DFT results

Crystal & Space group & Theory & Result \\
\hline
K2LiCoH6 & Pnnm & the Bethe-Salpeter equation (on r2SCAN's bands) & S$_{1}$ exciton binding energy (BSE) 2.427 eV; singlet–triplet exchange splitting of the lowest exciton 479.2 meV; polarization-maximized oscillator strength of the lowest bright excitonic transition 0.5 per nm³; total oscillator strength f$_{tot}$ of the first bright exciton 0.16 per nm³; E(first non-dark singlet) − E(S$_{1}$) 1736 meV; energy of the first bright exciton relative to the lowest singlet exciton 1737 meV \\
Sr$_{2}$PdTiO$_{5}$ & No. 63 & the Bethe-Salpeter equation (on r2SCAN's bands) & S$_{1}$ exciton binding energy (BSE) 0.665 eV; E(first non-dark singlet) − E(S$_{1}$) 665 meV; singlet–triplet exchange splitting of the lowest exciton 370.5 meV \\